| crystal | space group | case | functional | remark | result |
|---|---|---|---|---|---|
| ordered TiGe0.5Si1.5 | #5 | (100)-oriented surface, film 8.4 angstroms in thickness | PBE | - | electronic density of states near the Fermi level (within about 0.2 eV) 0.463 states/eV per atom |
| MnFePdSi | #216 | (110)-oriented surface, film 4.1 angstroms in thickness | RPBE | - | net magnetization 1.44 μB per atom |
| LuOs2Si2 | I4/mmm | - | r²SCAN | - | electronic density of states near the Fermi level (within about 0.2 eV) 0.559 states/eV per atom |
| Si3GeSn2 | Imm2 | - | LDA | doubtful: it includes the strain energy of another functional's geometry | ΔEf 0.13 eV atom⁻¹ |
| ordered W0.25Mo0.75S2 | #6 | - | PBE+D3(BJ) | - | density ρ 5.741 g cm⁻³; average nearest-neighbor distance 2.406 Å; unit cell dimension a 5.685 Å; length of lattice vector b 3.176 Å; c-axis lattice parameter 11.73 Å; cell angle beta (conventional cell) 95.99 ° |
| ordered LaMg0.75Zn0.25 | #229 | - | PBE | - | electronic density of states near the Fermi level (within about 0.4 eV) 1.017 states/eV per atom |
| α-quartz-type beryllium difluoride | - | - | HSE06@PBE | - | theoretical band gap 10.87 eV |
| Ba2TiNbS6 | #164 | - | PBEsol | - | electronic density of states near the Fermi level (within about 0.2 eV) 0.111 states/eV per atom |
| BaPb3 | #166 | (0001)-oriented surface, film 5.7 angstroms in thickness | PBE | doubtful: it includes the strain energy of another functional's geometry | specific surface energy 0.26 J/m2 |
| hcp metallic lithium | - | neutral Li interstitial (Li_i), pure-element reservoirs, 48-atom supercell | PBE | - | formation enthalpy 0.71 eV |
| InGa2Sb3 | #119 | (100)-oriented surface, film 4.4 angstroms in thickness | PET-OMat-S (machine-learned potential) | - | specific surface energy 0.34 J/m2 |
| Fe3Co4Ni5 | #25 | Au-for-Co substitution (Au_Co) (site 1 of 4), Au doping level: 25% | PBEsol | - | unit cell dimension a 3.548 Å; length of lattice vector b 3.522 Å; c-axis lattice parameter 10.71 Å; mean distance between the dopant and its 12 nearest neighbours 2.579 Å; ΔV/V (per-atom volumes) 5.507 % |
| SnSi7 | P-43m | Ga substituting for Si (next to 4 Si), 1 in 28 | r²SCAN | doubtful | substitution energy E_sub 0.29 eV |
| indium(III) arsenide (InAs) | - | (110)-oriented slab, ≈9 Å thick, As → P substitution at the outermost As sites | r2SCAN+D4 | - | theoretical Eg^dir 1.244 eV |
| Hf2ZrS3Se3 | P3m1 | neutral Hf vacancy (next to 6 S), 36-atom cell, from the pure elements | PET-OMat-S (machine-learned potential) | doubtful: it includes the strain energy of another functional's geometry | formation enthalpy 8.84 eV |
| Zn5S2Se2Te | I-4m2 | - | AM05 | - | theoretical Eg^dir 1.217 eV |
| ZnSb2O6 | P42/mnm | (100) surface, 7.0 Å film | rev-vdW-DF2 | - | ionization potential (IP) 8.43 eV |
| Bi2TiMoO8 | #5 | neutral O-site vacancy (V_O) (site 2 of 4), 24-atom supercell | mBJ | - | total spin magnetic moment of the cell 2 Bohr magnetons; largest on-site spin moment 0.805 Bohr magnetons |
| WGeSi | #63 | (001)-oriented surface, film 7.0 angstroms in thickness | r²SCAN | - | electronic density of states near the Fermi level (within about 0.2 eV) 0.547 states/eV per atom |
| Si2CGe | #160 | (11-20)-oriented surface, film 5.0 angstroms in thickness | PBEsol | - | workfunction 4.89 eV |
| WIrO4 | #65 | (010)-oriented surface, film 10.0 angstroms in thickness | r²SCAN | - | electronic density of states near the Fermi level (within about 0.2 eV) 0.347 states/eV per atom |
| ordered SnS1.5Se0.5 | #12 | two-dimensional structure, 2 monolayers | PBE0 | - | theoretical band gap 2.43 eV |
| ZrSeTe | P3m1 | sheet, 1 layer | PBE+D3(BJ) | - | ΔEf -0.98 eV atom⁻¹ |
| orthorhombic Sb2Se3 | Pnma | - | optB88-vdW | - | reciprocal of the direction-averaged inverse hole effective mass 0.453 m_0 |